harmonic transition-state theory on rev-vdW-DF2 predicts that the decomposition of surface-bound SiH(CH₃)₃ to surface-bound Si(CH₃)₃ and hydrogen adatom on Ir(111) (remark: this method missed its lab check on barriers; the path may rise further; it probably has a faster way to split; only an estimate, as no saddle converged) has a log10 of the forward rate constant in s⁻¹ (200 °C) of 10.6, a log10 of the forward rate constant in s⁻¹ (300 °C) of 10.9, a log10 of the forward rate constant in s⁻¹ (400 °C) of 11.1, a log10 of the backward rate constant in s⁻¹ (300 °C, per site at unit coverages) of -0.6 and a log10 of the reaction probability per collision from the gas (300 °C) of -0.6.
HISS predicts that an O vacancy with added NH near the interface of amorphous SiO2 on amorphous InGaZnO4 (model 2) (0.5 Å into the amorphous InGaZnO4 from interface 2) (remark: one site in one model; shallow levels aren't counted; the passivant doesn't stay bonded at the defect) has a stable charge with the Fermi level at the VBM of amorphous InGaZnO4 of 2 e and a stable charge with the Fermi level at the CBM of amorphous InGaZnO4 of 0.00 e.
RPBE on rev-vdW-DF2 geometries predicts that one Sc atom on defect-free freestanding single-layer 1H-NbS₂ (remark: the same calculation in r2SCAN+rVV10 missed its lab check) has a binding energy (at its deepest site, against the free atom, positive if bound) of 6.15 eV and an energy relative to the free atom (at the transition state for passing through) of -2.56 eV.
CCSD(T)//ωB97X-D3(BJ) gives dissociative electron attachment to gas-phase Nb(OH)₄ producing Nb(OH)₃⁻ and OH (remark: not checked against measurements; spin-contaminated) a thermochemical threshold energy at 0 K of 3.98 eV.
transition-state theory on ωB97M-V//r2SCAN+rVV10 predicts that tricarbonyl(trimethylenemethane)ruthenium adsorbed on a full inhibitor layer of HCOOH (bound by HCOOH + OH* → CHO2* + H2O; 4.1 per nm²), less one molecule per cell, on a-SiO₂ slab with 4.1 surface OH per nm² (at a gas pressure of 10 Pa, in a 1.45 nm² simulation cell) (remark: not checked against measurements; one patch of a glass that a learned potential made; the slab has a lower form; with estimated vibrations) has a log10 of the equilibrium fractional coverage by the intact molecule, ignoring reactions (250 °C) of -8.4.
RPBE on r2SCAN+rVV10 geometries gives one Mo atom on free-standing monolayer 1H-WS2 with O in place of one S of the upper face (remark: not checked against measurements; assumes that the spin changes freely; a lower state that displaces an atom of the sheet isn't counted) a barrier to pass through the sheet from its deepest site of 4.16 eV.
r2SCAN-D4//PBE0-D3(BJ) gives gaseous CrCp2 (remark: a ground state's spin is unsure) an energy of the quintet relative to the triplet of 48.2 kJ/mol and an energy of the broken-symmetry singlet relative to the triplet of 49.0 kJ/mol.
RPBE//rev-vdW-DF2 predicts that SiCl₃CH₃* → CH₃* + SiCl₃* on Si-terminated Mo₃Si(110) (remark: not checked against measurements) has a reaction energy (each species adsorbed separately) of -0.45 eV.
r2SCAN meta-GGA gives a free-standing (110) slab, 1.13 nm thick, of CoSi₂ [#225] (6-layer slab) (remark: not checked against measurements) an excess energy over the bulk crystal (0 K) of 0.267 eV/atom and an excess energy per nominal surface area (0 K) of 1.93 J/m².
optB88-vdW//rev-vdW-DF2 predicts that the reaction 1/2 [RhCl(CO)2]2(g) + 1/2 HCOOH(g) → Rh(s) + 1/2 CO2(g) + 2 CO(g) + HCl(g) (remark: this method missed its lab check, putting depositions too far uphill) has an electronic reaction energy of 1.61 eV, a reaction free energy with each gas at 1 bar (200 °C) of -0.21 eV, a reaction free energy with each gas at 1 bar (300 °C) of -0.55 eV and a reaction free energy with each gas at 1 bar (400 °C) of -0.88 eV.
r2SCAN+rVV10 gives non-polar orthorhombic (Pbcn) HfO2 with Nb on 6.25% of the cation sites and N on 3.12% of the anion sites (stress-free, one quasi-random Hf30Nb2O62N2 cell) a mean Bader charge of Nb of 2.75 e, a mean Bader charge of Hf of 2.74 e, a mean Bader charge of O of -1.36 e and a mean Bader charge of N of -1.54 e.
HISS gives nickel substituting for hafnium in monoclinic HfO₂ (spin state with total moment 2 μB for defect charge +2 and 1 μB for defect charge +1) (remark: the same atoms are lower as another defect; the host also self-traps holes; such values missed their lab check) a vertical photoionization energy (hole release from charge +2) of 2.16 eV.
rev-vdW-DF2 gives the reaction HiPr-amd* → iPr-amd* + H* on Ni/Si-terminated NiSi(111) (HiPr-amd: N,N'-diisopropylacetamidine, iPr-amd: N,N'-diisopropylacetamidinate) (remark: not checked against measurements) a reaction energy (each species adsorbed separately) of -0.37 eV.
rev-vdW-DF2 gives HCHO on Si-terminated NiSi₂(111) (remark: this method missed its lab check on binding energies) a harmonic free energy of adsorption at 10 Pa (200 °C) of -0.16 eV, a harmonic free energy of adsorption at 10 Pa (300 °C) of 0.10 eV and a harmonic free energy of adsorption at 10 Pa (400 °C) of 0.35 eV.
LAK on r2SCAN geometries gives an O atom (bonded to 2 In and 1 Ga; 2.95 Å from the defect) at interstitial H (charge -1; as H on metal; nearest metals Zn at 1.6 Å, In at 1.8 Å, In at 3.2 Å, In at 3.4 Å and Ga at 3.5 Å) in amorphous 2:1:1 indium-gallium-zinc oxide (remark: such values missed their lab check; a learned potential made the glass; usually not the lowest form at this charge; includes a lasting rearrangement of the glass) a quadrupole coupling C_Q of ¹⁷O of 5.31 MHz.
r2SCAN+rVV10//rev-vdW-DF2 predicts that CH₃OH on Si-terminated Mo₅Si₃(110) (remark: the same calculation in rev-vdW-DF2 missed its lab check) has an adsorption energy (negative if bound) of -0.77 eV and a formation energy (against CH4(g), H2O(g) and H2(g)) of 0.51 eV.
ωB97M-V//ωB97X-D3(BJ) gives the polar dissociation of an isolated Al(NCO)₃ molecule to Al(NCO)₂⁺ and NCO⁻ by electron impact (remark: not checked against measurements) a thermochemical threshold energy at 0 K of 9.35 eV.
r2SCAN meta-GGA gives a Ga atom (bonded to 4 O; 3.65 Å from the defect) at an O vacancy (charge +2; the missing O was bonded to 1 Ga and 2 Zn; nearest metals Zn at 2.1 Å, Ga at 2.5 Å, Zn at 2.5 Å, Ga at 2.6 Å and Ga at 3.7 Å) in gallium zinc oxide (amorphous, 1 Ga per 2 Zn) (remark: such values missed their lab check; a learned potential made the glass) a quadrupole coupling C_Q of ⁷¹Ga of 13.7 MHz and a field-gradient asymmetry η of 0.85.
HSE06+rVV10 on r2SCAN+rVV10 geometries predicts that one Cu atom on free-standing graphene with a 555-777 divacancy (remark: not checked against measurements) has a barrier to pass through the sheet from where it lands of 4.15 eV.
B2GP-PLYP-D3(BJ)//ωB97X-D3(BJ) gives the electron-attachment-induced fragmentation of vapor-phase SiBrI into SiBr⁻ and neutral I (remark: not checked against measurements) a thermochemical threshold energy at 0 K of 1.61 eV.
PBE0-D3(BJ)//ωB97X-D3(BJ) predicts that the reaction Mo(O₂CH)₃(g) → Mo(O₂CH)₂(g) + O₂CH(g) (remark: not checked against measurements) has a bond dissociation energy at 0 K of 3.95 eV.
RPBE on rescaled rev-vdW-DF2 geometries predicts that Zn in place of one Si atom 4.5 Å below the Mo/Si-terminated tetragonal MoSi2(110) surface (remark: the same calculation in rev-vdW-DF2 missed its lab check on pure metals) has a substitution energy (Zn taken from solid Zn, Si returned to solid Si) of 1.22 eV.
r2SCAN meta-GGA predicts that InP (F-43m) with C on 3.12% of the P sites (6.1×10²⁰ cm⁻³) (periodic array of neutral dopants, at the undoped r2SCAN+rVV10 lattice, no spin-orbit coupling) (remark: the same calculation in HSE06 missed its lab check) has a rise of the absorption edge of 0.207 eV, an optical effective mass of the holes of 0.525 m_e and a unscreened plasma energy of 1.27 eV.
HSE06 hybrid DFT gives an interstitial oxygen atom in zinc-blende GeSi (ordered approximant, zero net defect charge) (remark: from a small supercell, whose images affect the defect strongly; rough, as an atom is too loosely held to be harmonic) an on-site force constant of O (softest direction) of 0.7 eV/Å², an on-site force constant of O (intermediate direction) of 3.6 eV/Å² and an on-site force constant of O (stiffest direction) of 54.7 eV/Å².
transition-state theory on RPBE predicts that one adsorbed Cu atom on a (0001)-oriented Co substrate compressed by 3% along both in-plane directions (remark: not checked against measurements; only a scale, as the barrier is under 3 kT) has a rate per path of hopping in the easiest direction (25 °C) of 2.4e+11 s⁻¹, a rate per path of hopping in the easiest direction (100 °C) of 3.5e+11 s⁻¹, a rate per path of hopping in the easiest direction (250 °C) of 5.4e+11 s⁻¹ and a rate per path of hopping in the easiest direction (400 °C) of 6.8e+11 s⁻¹.
LAK + Boltzmann transport with a constant relaxation time gives SrTl [#221] (crystal structure from r2SCAN) (remark: the same calculation in r2SCAN missed its lab check on Hall coefficients for a constant mean free path) an ordinary weak-field Hall coefficient at 295 K (negative if electron-like) of 0.965 ×10⁻¹⁰ m³/C.
r2SCAN-D4//ωB97X-D3(BJ) predicts that the electron-attachment-induced fragmentation of vapor-phase CCl₂Br₂ into CClBr₂⁻ and neutral Cl (remark: not checked against measurements) has a thermochemical threshold energy at 0 K of 0.56 eV.
r2SCAN+rVV10 gives magnesium- and hafnium-codoped wurtzite AlN, with 8.33% and 8.33% of cation sites occupied, respectively ((0001)-oriented film at +3% biaxial strain, single Al₄₀Mg₄Hf₄N₄₈ special quasirandom structure) a mean Born effective charge of N (perpendicular to c) of -2.59 e and a mean Born effective charge of N (along c) of -2.85 e.
rev-vdW-DF2 gives SiH₂F₂* decomposition to SiH₂F* + F* on the Si termination of C49-TiSi₂(021) in the a < c < b cell setting (remark: this method missed its lab check) an activation barrier from the adsorbed reactant of 0.64 eV and an energy of the transition state relative to the gas-phase reactant of 0.42 eV.
PBE0-D3(BJ) on r2SCAN+rVV10 geometries gives one Xe atom in Si₃₀C₁₀O₅₅H₃₀ model of organosilicate glass (SiCOH) with a methyl-to-silicon ratio of 1:3 (one amorphous cell, at the diffusion path's bottleneck, nearest atom 2.05 Å from its center in the gas-free matrix, minimum penetrant–matrix distance Xe–H 2.82 Å) (remark: not checked against measurements; the glass is a bond-switching model) a barrier to permeation (highest point of the easiest path through the glass, relative to the free gas) of 0.74 eV and a barrier to diffusion (highest point of the easiest path through the glass, relative to the lowest site) of 1.02 eV.
r2SCAN+rVV10 gives AlN(0001) (0.75 ML NH₂ and 0.25 ML NH₃ filling the Al top sites) + 4.0 HF adsorbed per nm² (1.00 nm² supercell) (remark: from a provisional projection; the polar slab has an unscreened field) a mean ICOHP of the intact back bonds to N before the modification (surface Al bonded to 1 F of the added atoms) of -5.66 eV and a mean ICOHP of the intact back bonds to N after the modification (surface Al bonded to 1 F of the added atoms) of -5.72 eV.
LAK on r2SCAN geometries gives an O atom (bonded to 3 Ga; 3.77 Å from the defect) at interstitial H (charge -1; as H on metal; nearest metals Ga at 1.6 Å, Ga at 2.3 Å, Ga at 2.6 Å, Ga at 2.7 Å and Ga at 3.1 Å) in amorphous form of Ga₂O₃ (remark: such values missed their lab check; a learned potential made the glass; usually not the lowest form at this charge; includes a lasting rearrangement of the glass) a quadrupole coupling C_Q of ¹⁷O of 5.16 MHz.